Q: What does r²SCAN give for the 108 O atoms in non-crystalline In-Ga oxide of metal composition In:Ga = 3:1 (defect-free quenched configuration #7) (remark: not checked against measurements; a learned potential made the glass)?
A: The initial-state ΔBE(O 1s), avg. of the 20 atoms bonded to 2 In + 1 Ga vs. avg. of all O is -0.11 eV, the initial-state ΔBE(O 1s), avg. of the 7 atoms bonded to 2 In + 2 Ga vs. avg. of all O is 0.46 eV, the mean initial-state 1s binding energy of the 15 O atoms bound to 3 In minus that of all O atoms is -0.35 eV, the initial-state ΔBE(O 1s), avg. of the 24 atoms bonded to 3 In + 1 Ga vs. avg. of all O is 0.10 eV, the mean initial-state 1s binding energy of the 30 O atoms bound to 4 In minus that of all O atoms is 0.05 eV and the initial-state ΔBE(O 1s), avg. of the 11 atoms bonded to 1 In + 2 Ga vs. avg. of all O is 0.00 eV.

Task: estimate the HSE06//r2SCAN+rVV10 result for mixed H/Br-terminated Ge(100)-(2×1), made from the one-H-per-dimer-atom surface by replacing 0.8 H per nm² with Br (surface area of 1.28 nm² per cell) (remark: r2SCAN+rVV10 missed its lab check on level shifts).
Answer: valence-band maximum (VBM) of the upper half-slab on the absolute vacuum scale -5.39 eV and conduction band edge of the slab's upper half on the absolute (vacuum) scale -3.64 eV

Q: What does r²SCAN give for a defect pair of boron incorporated on the silicon sublattice and antisite silicon on the nitrogen sublattice in beta-silicon nitride (N site, CN = 3 (Si), d_avg = 1.73 Å, M = 1 μB (q = +1), 0 μB (q = 0)) (remark: the same atoms are lower as another defect; from an extrapolated curve; such barriers missed their lab check, and real ones can be far lower)?
A: The classical activation energy for electron capture at charge +1, from the CC diagram is 2.08 eV.

Q: What does r2SCAN+rVV10 give for the etch step (*O)SiF3 + PF3(g) → *OPF2 + SiF4(g) (PF3 breaking the last Si-O back bond; once the site has reacted with 1 HF) on α-quartz SiO2(0001) with 9.7 geminal silanols per nm² (1.44 nm² cell)?
A: The interatomic distance between the newly bonded O and P atoms in the product is 1.58 Å.

Q: What does r²SCAN give for He_i at the C-terminated core of the 90° Shockley partial of a basal-plane dislocation in silicon carbide [P6_3mc] (4H polytype, Burgers vector 1/3⟨1-100⟩, line along ⟨11-20⟩, glide plane (0001), core structure: glide set, with the single-period reconstruction, one defect per 12.3 Å of line)?
A: The nearest-neighbor distance of He in bulk, q = 0 is 2.01 Å, the Lowdin charge of He, bulk defect in charge state 0 is 0.11 e and the V_rel in bulk (charge state 0) is 3.5 Å³.

Q: What does optB88-vdW//rev-vdW-DF2 give for Al(N(CH3)2)2(EtCp)(a) → Al(N(CH3)2)(EtCp)(a) + N(CH3)2(a) on aluminum-terminated NiAl(100) (remark: the same calculation in rev-vdW-DF2 missed its lab check; an adsorbate's ring lies on the surface, and has nearly left its metal)?
A: The activation energy (Ea) relative to the adsorbed reactant state is 0.87 eV.

Task: estimate the GGA-PBEsol result for the band of the antisymmetric C-H stretch of CH3 bonded to Si (6 modes per cell) at the reacting site before the step O-SiMe3* + AlMe3 → O-AlMe2* + SiMe4 (earlier: SiMe3(NMe2) binds at O-H and loses NMe2 as HNMe2) on hydroxylated α-Al2O3(0001), with 15.3 bridging OH per nm² (1.4 nm² cell) (remark: not checked against measurements; rough, from few k-points).
Answer: IR intensity per cell summed over both in-plane directions 54 km/mol

Task: estimate the r²SCAN result for the 12 O atoms (those within 4 Å of the defect) at an O vacancy holding two H (charge 0; as two H on metals; the missing O was bonded to 4 In; nearest metals In at 2.0 Å, In at 2.2 Å, In at 2.3 Å, In at 2.4 Å and In at 3.3 Å) in amorphous In2O3 (remark: not checked against measurements; a learned potential made the glass).
Answer: average initial-state O 1s BE shift vs. the same atoms in the defect-free cell 0.00 eV

Q: What does HSE06 on r2SCAN+rVV10 geometries give for Hf0.25Zr0.75O2:Gd (Pca2₁, 6.25% cation-site substitution, 1.56% of O sites vacant for charge balance) (no applied stress, one quasirandom Zr23Hf7Gd2O63 supercell, single-domain homogeneous reversal, Pbcm-mediated, O crossing from one side of the cation planes to the other) (remark: not checked against measurements)?
A: The ferroelectric switching barrier is 164.8 meV per formula unit.

Q: What does G0W0 from r2SCAN + r2SCAN relaxation energies give for fluorine incorporated on the sulfur sublattice in S3SeZn4 [P-43m] (ordered alloy) (remark: the host's gap may be too narrow; not converged with the cell's size; not checked against measurements)?
A: The (+/-) defect level above the top of the valence band is 2.56 eV.

Q: What does HSE give for Hf on La's site next to a vacancy of O in hexagonal La2O3 [P-3m1] (charge -2, spin 3/2, on the O site with 4 La at a mean 2.39 Å, about C3v symmetry, nucleus: O with 5 La at 2.42 to 2.80 Å, 5.28 Å from the atom with the most spin, mean of 3 alike) (remark: the ground state is unsure)?
A: The Fermi contact hyperfine coupling a_iso of ¹⁷O is 1.03 MHz, the anisotropic ¹⁷O hyperfine coupling constant b (A∥ = a + 2b) is 0.15 MHz, the ¹⁷O quadrupole coupling constant is 1.09 MHz, the asymmetry parameter of the electric-field-gradient (EFG) tensor is 0.17, the net unpaired spin inside the atomic Voronoi polyhedron is -0.005 electrons and the p-orbital spin population in the atom's PAW sphere is -0.003 electrons.

Q: What does rev-vdW-DF2 give for an ordered monolayer of the amine C6H7N (R-NH2 → RNH2*, R = phenyl) on bare Ir(111) (5.24 molecules per nm², 2 per cell) (remark: this kind of calculation missed its lab check; such tilts were far too large; not every molecule is bonded to the surface)?
A: The average tilt of the tails away from the perpendicular to the surface is 57.5 deg.

Task: estimate the HSE result for a defect pair of carbon incorporated on the oxygen sublattice and hafnium incorporated on the zirconium sublattice in baddeleyite (zirconia) (charge +3, spin 1/2, on the O site with 3 Zr at a mean 2.09 Å, about C1 symmetry, nucleus: Zr with 6 O at 2.06 to 2.21 Å and 1 C at 2.33 Å, 2.33 Å from the atom with the most spin) (remark: the isotropic part lacks core polarization).
Answer: Zr-91 spin-dipolar hyperfine constant A_dip (A∥ = A_iso + 2A_dip) -12.0 MHz

Task: estimate the ωB97M-V//r2SCAN+rVV10 result for the reaction SnH* + F* + SiH4(g) → SnH2* + SiH3F(g) at a top Sn atom (originally bonded to 6 F) on (001) surface of SnF4 (surface area of 1.65 nm² per cell) (remark: not checked against measurements; a state may be metastable).
Answer: reaction energy of the ligand's uptake -0.72 eV

Q: What does r2SCAN+rVV10 give for a 5-atom Sb cluster on hydroxylated monoclinic HfO2(-111), with 2.3 terminal OH and 2.3 bridging OH per nm² (lowest heaped or upright form)?
A: The minimum Sb-Sb interatomic distance in the cluster is 2.82 Å, the minimum distance to surface H atoms is 2.90 Å, the qB(cluster) is 0.15 e, the net Hirshfeld spin moment of the cluster is 0.9 μB and the binding energy of the cluster to the surface, relative to the free cluster in the same frozen geometry (positive if bound) is 1.16 eV.

Task: estimate the RPBE result for H diffusion along the coincidence interface of Mo(110) with TiN(001) (12:10 coincidence cell, rotation angle 26.2°, TiN strained by -1.9% and -4.1%) (remark: the same calculation in r2SCAN missed its lab check; an idealized interface).
Answer: relative energy of substitutional H, referenced to the most stable H state there 1.19 eV and excess energy of H on an interstitial site over the most favorable H configuration there 0.00 eV

Q: What does r²SCAN give for an O atom (bonded to 1 Ga and 2 Zn; 3.11 Å from the defect) at an O vacancy (charge 0; the missing O was bonded to 1 Ga and 2 Zn; nearest metals Zn at 1.6 Å, Zn at 1.6 Å, Ga at 1.6 Å, Zn at 3.3 Å and Zn at 3.4 Å) in non-crystalline Ga-Zn oxide of metal composition Ga:Zn = 1:2 (remark: not checked against measurements; a learned potential made the glass; with the core hole its sign may differ)?
A: The O 1s binding energy shift in the initial-state approximation, relative to the O mean in the pristine film is -0.63 eV and the O 1s BE shift (initial state only, same atom, defective minus pristine) is -0.02 eV.

Task: estimate the DFT-LDA result for zinc blende BeO with Zn on 50% of the cation sites (stress-free, one quasi-random Be24Zn24O48 cell) (remark: not checked against measurements).
Answer: cell parameter a 4.123 Å

Task: estimate the ωB97X-D3(BJ) result for the transition state of the gas-phase ligand exchange Co(CH2CHCH2)(CO)3 + TiCl4 → CoCl(CO)3 + Ti(CH2CHCH2)Cl3 (singlet path, step 1 of 2).
Answer: r_Ti–C (bond formed during the reaction) 3.38 Å and Mayer bond order of the Ti–C bond formed in the reaction 0.10

Q: What does HSE give for interstitially incorporated H close to where the HfO2/SiO2 stack meets a strained Si0.75Ge0.25(001) layer pseudomorphic to Si (0.0 Å into the Si0.75Ge0.25 from interface 1, the upper (001) face of Si0.75Ge0.25 against SiO2, bonded to 1 Ge + 1 Si at charge +1, bonded to 1 Si at charge -1) (remark: one site in one model)?
A: The total spin magnetic moment (q = +1) is 0.00 μB, the distance from the H atom to its nearest bonded neighbor, Si, in the +1 charge state is 1.591 Å and the partial charge of the hydrogen atom from intrinsic atomic orbitals, charge state +1 is -0.15 e.

Task: estimate the LAK on r2SCAN geometries result for an O atom (bonded to 2 In and 1 Ga; 2.79 Å from the defect) at interstitial H (charge -1; as a hydroxyl; nearest metals Ga at 2.3 Å, In at 2.6 Å, In at 2.8 Å, In at 2.8 Å and Ga at 3.0 Å) in amorphous InGaZnO_x (In/Ga/Zn molar ratio 3/1/2) (remark: such values missed their lab check; a learned potential made the glass; it may ionize in a larger cell; metals trap two of the electrons, and in HSE06 such forms are almost never as stable as charge +1).
Answer: ¹⁷O quadrupolar coupling constant C_Q 3.95 MHz

Q: What does DD-PBE0 + transition-state theory with r2SCAN prefactors give for interstitial O in amorphous In-Zn oxide (In:Zn = 5:1) (mean over sites) (remark: a learned potential made the glass; not checked against measurements; it may sooner change its charge at most sites; a lower hop is often missed)?
A: The log₁₀ of the minimum-barrier O–O bond-hopping rate to another pair of O (per s), charge 0, at 100 °C is -7.1, the log₁₀ of the minimum-barrier O–O bond-hopping rate to another pair of O (per s), charge 0, at 250 °C is -1.3 and the log₁₀ of the minimum-barrier O–O bond-hopping rate to another pair of O (per s), charge 0, at 400 °C is 1.9.

Q: What does binary-encounter-Bethe (BEB) theory on Hartree-Fock orbitals with an ωB97M-V threshold give for gaseous ZnEt2 (name: diethylzinc (DEZ)) (remark: this method missed its lab check)?
A: The maximum total electron ionization cross section σ_max is 14.4 Å².

Q: What does RPBE ΔSCF on r2SCAN+rVV10 geometries give for an N atom (in C6H18HfN3; bonded to 2 C and Hf) of reacted HfCp(NMe2)3 (split into C6H18HfN3 (on Si and Ti) and C5H5 (on Ti)) on bare (001) surface of C54-TiSi2 (coverage 0.64 × 10¹⁴ cm⁻²) (remark: its lab check passed, but had no case like this; the thin slab distorts; the surface is metastable, as it has a lower form; other products may be lower; the hole is probably overscreened in this small cell; a charge-transfer final state, so the main line may lie higher)?
A: The binding energy of the N 1s photoemission line (zero at the Fermi level, calibrated using one measured line) is 398.14 eV.